{"formula": "a (110) superlattice of perovskite SrTiO3 and SrHfO3", "case": "3 and 1 cation planes in turn, stress-free, space group P21, pseudocubic axes a ≤ b, single domain at 0 K and fixed strain", "xc": "DFT-LDA", "remark": "the same calculation in r2SCAN+rVV10 missed its lab check; the cell is polar, so this may be a frozen ferroelectric's response; omits the quantum motion that keeps real SrTiO3 non-polar", "lowest eigenvalue of ε(0)": 56.1, "median eigenvalue of the static permittivity tensor εs": 73.6, "ε_static (largest eigenvalue)": 109}
{"formula": "Ruddlesden-Popper phase Ca₄Hf₃O₁₀", "case": "(001) film at 0% biaxial strain, space group P21/c, the ideal Ruddlesden-Popper cell's axes a ≤ b, single domain at 0 K and fixed strain", "xc": "r2SCAN+rVV10 with PBEsol's Born charges and ε∞", "remark": "not checked against measurements; the Ruddlesden-Popper cell can't hold tilts that may lower it", "lowest eigenvalue of ε(0)": 19.9, "median eigenvalue of the static permittivity tensor εs": 23.2, "ε_static (largest eigenvalue)": 23.7}
{"formula": "rutile-phase TiO₂ containing 1 Sc and 1 P in place of Ti atoms per 16 formula units", "case": "lowest arrangement found, stress-free, space group Fmmm, the ideal rutile cell's axes a ≤ b, single domain at 0 K and fixed strain", "xc": "DFT-LDA", "remark": "the same calculation in r2SCAN+rVV10 missed its lab check; a very soft mode makes the permittivity uncertain along one axis; functionals disagree on whether it's polar; undoped rutile TiO2 comes out much too soft", "lowest eigenvalue of ε(0)": 107, "median eigenvalue of the static permittivity tensor εs": 357, "ε_static (largest eigenvalue)": 410}
{"formula": "anatase-type TiO₂ with Ti-site co-doping by 1 La and 1 Sb per 16 formula units", "case": "lowest arrangement found, stress-free, space group P1, the ideal anatase cell's axes a ≤ b, single domain at 0 K and fixed strain", "xc": "r2SCAN+rVV10 with PBEsol's Born charges and ε∞", "remark": "this method missed its lab check; functionals give different space groups; the cell is polar, so this may be a frozen ferroelectric's response", "lowest eigenvalue of ε(0)": 23.1, "median eigenvalue of the static permittivity tensor εs": 38.4, "ε_static (largest eigenvalue)": 56.2}
{"formula": "rutile (TiO₂)_8 cell with Zn occupying 1 of the Ti sites and 1 of the interstitial sites", "case": "lowest arrangement found, stress-free, space group P1, the ideal rutile cell's axes a ≤ b, single domain at 0 K and fixed strain", "xc": "DFT (PBEsol)", "remark": "the same calculation in r2SCAN+rVV10 missed its lab check; functionals give different forms of the rutile cell; functionals disagree over twofold along one direction; functionals disagree on whether it's polar; the cell is polar, so this may be a frozen ferroelectric's response; undoped rutile TiO2 comes out much too soft", "lowest eigenvalue of ε(0)": 14.1, "median eigenvalue of the static permittivity tensor εs": 49.4, "ε_static (largest eigenvalue)": 60.1}
{"formula": "Ca/Hf co-doped BaTiO₃ perovskite (1 Ca replacing Ba and 1 Hf replacing Ti per 8 f.u.)", "case": "one quasi-random cell, stress-free, space group R3m, pseudocubic axes a ≤ b ≤ c, single domain at 0 K and fixed strain", "xc": "DFT (PBEsol)", "remark": "the same calculation in r2SCAN+rVV10 missed its lab check; the cell is polar, so this may be a frozen ferroelectric's response", "lowest eigenvalue of ε(0)": 32.6, "median eigenvalue of the static permittivity tensor εs": 71.9, "ε_static (largest eigenvalue)": 71.9}
{"formula": "anatase-phase TiO₂ with 1 Ti replaced by Bi and 1 O replaced by F in a cell of 16 formula units", "case": "lowest arrangement found, stress-free, space group Pm, the ideal anatase cell's axes a ≤ b, single domain at 0 K and fixed strain", "xc": "DFT (PBEsol)", "remark": "the same calculation in r2SCAN+rVV10 missed its lab check; functionals give different space groups; the cell is polar, so this may be a frozen ferroelectric's response", "lowest eigenvalue of ε(0)": 28.0, "median eigenvalue of the static permittivity tensor εs": 54.5, "ε_static (largest eigenvalue)": 61.1}
{"formula": "rocksalt SrO with 4 Sr replaced by Ba in a supercell of 16 formula units", "case": "one quasi-random cell, stress-free, space group P1, pseudocubic axes a ≤ b ≤ c, single domain at 0 K and fixed strain", "xc": "DFT-LDA", "remark": "the same calculation in r2SCAN+rVV10 missed its lab check", "lowest eigenvalue of ε(0)": 27.5, "median eigenvalue of the static permittivity tensor εs": 28.2, "ε_static (largest eigenvalue)": 33.5}
{"formula": "Hf-site co-substituted SrHfO₃ perovskite (1 In + 1 Ta, 8-f.u. cell)", "case": "lowest arrangement found, stress-free, space group P-1, pseudocubic axes a ≤ b ≤ c, single domain at 0 K and fixed strain", "xc": "DFT (PBEsol)", "remark": "the same calculation in r2SCAN+rVV10 missed its lab check", "lowest eigenvalue of ε(0)": 27.5, "median eigenvalue of the static permittivity tensor εs": 32.9, "ε_static (largest eigenvalue)": 34.3}
{"formula": "BaTiO₃ perovskite, 2 Ba replaced by K and 2 Ti replaced by Ta, 8 formula units", "case": "one quasi-random cell, stress-free, space group Cm, pseudocubic axes a ≤ b ≤ c, single domain at 0 K and fixed strain", "xc": "DFT-LDA", "remark": "the same calculation in r2SCAN+rVV10 missed its lab check; the cell is polar, so this may be a frozen ferroelectric's response", "lowest eigenvalue of ε(0)": 40.3, "median eigenvalue of the static permittivity tensor εs": 66.0, "ε_static (largest eigenvalue)": 86.8}
{"formula": "Zr-doped PbTiO₃ perovskite (6 Zr replacing Ti per 8 f.u.)", "case": "one quasi-random cell, stress-free, space group Cc, pseudocubic axes a ≤ b ≤ c, single domain at 0 K and fixed strain", "xc": "DFT (PBEsol)", "remark": "the same calculation in r2SCAN+rVV10 missed its lab check; the cell is polar, so this may be a frozen ferroelectric's response", "lowest eigenvalue of ε(0)": 45.5, "median eigenvalue of the static permittivity tensor εs": 102, "ε_static (largest eigenvalue)": 114}
{"formula": "rutile-phase TiO₂ containing 2 La and 1 W in place of Ti atoms per 16 formula units", "case": "lowest arrangement found, stress-free, space group P1, the ideal rutile cell's axes a ≤ b, single domain at 0 K and fixed strain", "xc": "DFT-LDA", "remark": "the same calculation in r2SCAN+rVV10 missed its lab check; the rutile cell is partly reconstructed; the rutile cell can't hold a distortion that may lower it; the cell is polar, so this may be a frozen ferroelectric's response; undoped rutile TiO2 comes out much too soft", "lowest eigenvalue of ε(0)": 29.8, "median eigenvalue of the static permittivity tensor εs": 57.4, "ε_static (largest eigenvalue)": 69.4}
{"formula": "Ce-doped SrZrO₃ perovskite (1 Ce replacing Zr per 8 f.u.)", "case": "stress-free, space group P-1, pseudocubic axes a ≤ b ≤ c, single domain at 0 K and fixed strain", "xc": "r2SCAN+rVV10 with PBEsol's Born charges and ε∞", "remark": "this method missed its lab check", "lowest eigenvalue of ε(0)": 32.1, "median eigenvalue of the static permittivity tensor εs": 33.4, "ε_static (largest eigenvalue)": 40.4}
{"formula": "Ruddlesden-Popper phase Sr₅Ti₄O₁₃ with 2 La-for-Sr and 2 Al-for-Ti substitutions per 2 formula units", "case": "lowest arrangement found, stress-free, space group P-1, the ideal Ruddlesden-Popper cell's axes a ≤ b, single domain at 0 K and fixed strain", "xc": "DFT (PBEsol)", "remark": "the same calculation in r2SCAN+rVV10 missed its lab check; its symmetry isn't settled", "lowest eigenvalue of ε(0)": 30.2, "median eigenvalue of the static permittivity tensor εs": 72.0, "ε_static (largest eigenvalue)": 75.3}
{"formula": "Sr/Zr co-doped BaTiO₃ perovskite (4 Sr replacing Ba and 4 Zr replacing Ti per 8 f.u.)", "case": "one quasi-random cell, stress-free, space group P1, pseudocubic axes a ≤ b ≤ c, single domain at 0 K and fixed strain", "xc": "r2SCAN+rVV10 with PBEsol's Born charges and ε∞", "remark": "this method missed its lab check; the cell is polar, so this may be a frozen ferroelectric's response", "lowest eigenvalue of ε(0)": 55.9, "median eigenvalue of the static permittivity tensor εs": 58.5, "ε_static (largest eigenvalue)": 68.2}
{"formula": "Ruddlesden-Popper Sr4Zr3O10", "case": "(001) film at 0% biaxial strain, space group P21/c, the ideal Ruddlesden-Popper cell's axes a ≤ b, single domain at 0 K and fixed strain", "xc": "DFT (PBEsol)", "remark": "not checked against measurements; the Ruddlesden-Popper cell can't hold tilts that may lower it", "lowest eigenvalue of ε(0)": 22.2, "median eigenvalue of the static permittivity tensor εs": 31.2, "ε_static (largest eigenvalue)": 37.4}
{"formula": "perovskite SrTiO3 with 2 Ba for Sr and 2 Zr for Ti in 8 formula units", "case": "one quasi-random cell, stress-free, space group Cc, pseudocubic axes a ≤ b ≤ c, single domain at 0 K and fixed strain", "xc": "r2SCAN+rVV10 with PBEsol's Born charges and ε∞", "remark": "this method missed its lab check; the cell is polar, so this may be a frozen ferroelectric's response; omits the quantum motion that keeps real SrTiO3 non-polar", "lowest eigenvalue of ε(0)": 39.9, "median eigenvalue of the static permittivity tensor εs": 80.3, "ε_static (largest eigenvalue)": 82.6}